Within LDA, polar orthorhombic Hf0.5Zr0.5O2 (space group 29) with cation-site Er at 6.25% and compensating O vacancies on 1.56% of the O sublattice (epitaxially strained to the (111) plane of the polar phase at 0% biaxial strain, in its own lowest-energy orientation, single Hf15Zr15Er2O63 SQS) (remark: not checked against measurements) is found to have a total energy difference with respect to the Pca2_1 ferroelectric film of 0.0 meV per formula unit.

antipolar orthorhombic Pbca HfO2 with cation fractions of 6.25% lanthanum and 6.25% tantalum (epitaxially strained to the (001) plane of the polar phase at 0% biaxial strain, in its own lowest-energy orientation, single Hf28La2Ta2O64 SQS) was studied in PBEsol (remark: not checked against measurements), where its total energy difference with respect to the Pca2_1 ferroelectric film equals -13.9 meV per formula unit.

polar orthorhombic (Pca21) HfO2 with Ca on 6.25% of the cation sites and compensating vacancies on 3.12% of the O sites (clamped to the polar phase's (111) plane at +2% biaxial strain, in its own lowest orientation, one quasi-random Hf30Ca2O62 cell) was studied in PBEsol (remark: not checked against measurements), where its total energy difference with respect to the Pca2_1 ferroelectric film equals 0.0 meV per formula unit.

Within PBEsol, polar orthorhombic (Pca21) HfO2 with Gd on 12.5% of the cation sites and compensating vacancies on 3.12% of the O sites (clamped to the polar phase's (001) plane at +2% biaxial strain, in its own lowest orientation, one quasi-random Hf28Gd4O62 cell) (remark: not checked against measurements) is found to have a total energy difference with respect to the Pca2_1 ferroelectric film of -15.8 meV per formula unit.

Within LDA, ferroelectric orthorhombic (Pca2_1) Hf0.5Zr0.5O2 with 3.12% uncompensated oxygen vacancies (per O site) (epitaxially strained to the (111) plane of the polar phase at +2% biaxial strain, in its own lowest-energy orientation, single Hf16Zr16O62 SQS) (remark: not checked against measurements) is found to have a total energy difference with respect to the Pca2_1 ferroelectric film of 0.0 meV per formula unit.

Hf0.5Zr0.5O2 + 3.12 at.% Zn (cation basis), orthorhombic Pbca, antipolar, with 1.56% of O sites empty to balance the dopant charge (epitaxially strained to the (111) plane of the polar phase at 0% biaxial strain, in its own lowest-energy orientation, single Zr16Hf15ZnO63 SQS) was studied in HSE06 on r2SCAN+rVV10 geometries (remark: not checked against measurements), where its total energy difference with respect to the Pca2_1 ferroelectric film equals -5.0 meV per formula unit.

Within PBEsol, tetragonal (P42/nmc) HfO2 with Y on 6.25% of the cation sites and compensating vacancies on 1.56% of the O sites (clamped to the polar phase's (001) plane at +2% biaxial strain, in its own lowest orientation, one quasi-random Hf30Y2O63 cell) (remark: the same calculation in r2SCAN+rVV10 missed its lab check; the tetragonal cell is distorted, and is tetragonal only on average) is found to have a total energy difference with respect to the Pca2_1 ferroelectric film of 14.0 meV per formula unit.

Within PBEsol, monoclinic P21/c HfO2 doped with 6.25% Ce on the cation sites (epitaxially strained to the (001) plane of the polar phase at +1% biaxial strain, in its own lowest-energy orientation, single Hf30Ce2O64 SQS) (remark: not checked against measurements) is found to have a total energy difference with respect to the Pca2_1 ferroelectric film of -43.4 meV per formula unit.

Within LDA, Hf0.5Zr0.5O2 + 3.12 at.% Sr (cation basis), orthorhombic Pbca, antipolar, with 1.56% of O sites empty to balance the dopant charge (epitaxially strained to the (111) plane of the polar phase at +1% biaxial strain, in its own lowest-energy orientation, single Zr16Hf15SrO63 SQS) (remark: not checked against measurements) is found to have a total energy difference with respect to the Pca2_1 ferroelectric film of -9.1 meV per formula unit.

Within r2SCAN+rVV10, neodymium-doped HfO2, monoclinic P21/c polymorph, 6.25% cation-site substitution, 1.56% of O sites vacant as compensation (epitaxially strained to the (001) plane of the polar phase at -2% biaxial strain, in its own lowest-energy orientation, single Hf30Nd2O63 SQS) (remark: not checked against measurements) is found to have a total energy difference with respect to the Pca2_1 ferroelectric film of -11.5 meV per formula unit.

Within r²SCAN, Pca2₁ ZrO2 with 12.5% Ce on the cation sites (epitaxially strained to the (111) plane of the polar phase at 0% biaxial strain, in its own lowest-energy orientation, single Zr28Ce4O64 SQS) (remark: not checked against measurements) is found to have a total energy difference with respect to the Pca2_1 ferroelectric film of 0.0 meV per formula unit.

Within PBEsol, calcium-doped Hf0.5Zr0.5O2, monoclinic P21/c polymorph, 6.25% cation-site substitution, 3.12% of O sites vacant as compensation (epitaxially strained to the (001) plane of the polar phase at 0% biaxial strain, in its own lowest-energy orientation, single Hf15Zr15Ca2O62 SQS) (remark: not checked against measurements) is found to have a total energy difference with respect to the Pca2_1 ferroelectric film of -35.3 meV per formula unit.